We ran rev-vdW-DF2 on CH3C(C)CC(CH2)CH2 adsorbed on Ru(10-15) (remark: this method missed its lab check) and found that its energy of formation from CH4(g) and H2(g) is 5.18 eV.
We ran optB88-vdW//rev-vdW-DF2 on ZnCl adsorbed on the W(110) surface (remark: the same calculation in rev-vdW-DF2 missed its lab check) and found that its formation energy, ΔE_form, using solid Zn, HCl gas and H2 gas as references is -1.92 eV.
When Al(CH3O)Cl surface species on an Al3Ta(110) slab with aluminum termination is calculated with RPBE//rev-vdW-DF2 (remark: the same calculation in rev-vdW-DF2 missed its lab check), the ΔE_f (vs. Al(s), CH4(g), H2O(g), HCl(g), H2(g)) is -1.35 eV.
We ran HSE06 (relaxed in HSE06) on oxygen interstitial (O_i) in a-In-Ga-Zn-O with In:Ga:Zn = 2:1:2 (peroxo site, q = 0 geometry: d(O–Zn) = 2.00 Å, d(O–In) = 2.14 Å, d(O′–Zn) = 1.93 Å, d(O′–In) = 2.27 Å, E_F = E_C, vs. ½O2) (remark: a learned potential made the glass; not checked against measurements, and a related check on crystals missed; one site in one model) and found that its formation energy of the defect in the 0 charge state is 0.64 eV, its formation energy of the defect in the -1 charge state is 0.71 eV and its formation energy of the defect in the -2 charge state is -0.11 eV.